DFT results

Calculations on an O atom (bonded to 2 In and 1 Zn at 1.99 to 2.08 Å) in non-crystalline InGaZnO4 (quenched structure 5, no defects) with HSE06 on r2SCAN geometries (remark: such values missed their lab check; a learned potential made the glass) yield a ¹⁷O quadrupolar coupling constant C_Q of 3.45 MHz.
With r²SCAN, we obtain for an O atom (bonded to 3 In and 1 Ga; 3.41 Å from the defect) at interstitial H (charge -1; as a hydroxyl; nearest metals In at 2.7 Å, In at 2.7 Å, Ga at 2.9 Å, In at 3.0 Å and In at 3.0 Å) in amorphous indium-gallium oxide (1:1 In:Ga) (remark: such values missed their lab check; a learned potential made the glass; metals trap two of the electrons, and in HSE06 such forms are almost never as stable as charge +1) a ¹⁷O quadrupolar coupling constant C_Q of -1.74 MHz and an asymmetry parameter of the nuclear quadrupole interaction of 0.53.
With LAK on r2SCAN geometries, we obtain for an O atom (bonded to 2 In, 1 Ga and 1 Zn at 1.92 to 2.21 Å) in amorphous oxide with a metal composition of In:Ga:Zn = 5:1:3 (quenched structure 4, no defects) (remark: such values missed their lab check; a learned potential made the glass) a ¹⁷O quadrupolar coupling constant C_Q of 1.50 MHz.
Calculations on an O atom (bonded to 1 In and 3 Zn; 3.18 Å from the defect) at interstitial H (charge -1; as a hydroxyl; nearest metals Zn at 2.3 Å, Zn at 2.3 Å, In at 2.5 Å, Zn at 2.6 Å and Zn at 2.6 Å) in amorphous indium-zinc oxide (1:5 In:Zn) with LAK on r2SCAN geometries (remark: such values missed their lab check; a learned potential made the glass; it may ionize in a larger cell; metals trap two of the electrons, and in HSE06 such forms are almost never as stable as charge +1; includes a lasting rearrangement of the glass) yield a ¹⁷O quadrupolar coupling constant C_Q of 2.39 MHz.
Calculations on an O atom (bonded to 2 In and 1 Ga; 3.71 Å from the defect) at interstitial H (charge -1; as a hydroxyl; nearest metals Zn at 2.5 Å, Zn at 2.6 Å, In at 2.7 Å, In at 2.9 Å and Zn at 2.9 Å) in amorphous oxide with a metal composition of In:Ga:Zn = 2:1:3 with LAK on r2SCAN geometries (remark: such values missed their lab check; a learned potential made the glass; it may ionize in a larger cell; metals trap two of the electrons, and in HSE06 such forms are almost never as stable as charge +1) yield a ¹⁷O quadrupolar coupling constant C_Q of 4.03 MHz.
With r²SCAN, we obtain for an O atom (bonded to 2 Ga and 2 Zn; 3.59 Å from the defect) at interstitial H (charge +1; as a hydroxyl; nearest metals Ga at 2.4 Å, Zn at 2.5 Å, Zn at 2.5 Å, Zn at 2.6 Å and Zn at 2.8 Å) in amorphous gallium-zinc oxide (1:2 Ga:Zn) (remark: such values missed their lab check; a learned potential made the glass; includes a lasting rearrangement of the glass) a ¹⁷O quadrupolar coupling constant C_Q of -3.15 MHz and an asymmetry parameter of the nuclear quadrupole interaction of 0.55.
With HSE06 on r2SCAN geometries, we obtain for an O atom (bonded to 3 In and 1 Ga at 1.96 to 2.33 Å) in amorphous indium-gallium oxide (3:1 In:Ga) (quenched structure 2, no defects) (remark: such values missed their lab check; a learned potential made the glass) a ¹⁷O quadrupolar coupling constant C_Q of 2.90 MHz.
Calculations on an O atom (bonded to 3 Ga; 3.14 Å from the defect) at an O vacancy (charge +2; the missing O was bonded to 3 Ga; nearest metals Ga at 1.9 Å, Ga at 2.1 Å, Ga at 2.3 Å, Ga at 3.0 Å and Ga at 3.1 Å) in amorphous Ga2O3 with r²SCAN (remark: such values missed their lab check; a learned potential made the glass; includes a lasting rearrangement of the glass) yield a ¹⁷O quadrupolar coupling constant C_Q of 6.45 MHz and an asymmetry parameter of the nuclear quadrupole interaction of 0.16.